We ran r²SCAN on Sc3SbTe2 (space group Immm) and found that its E_form is -1.27 eV atom⁻¹.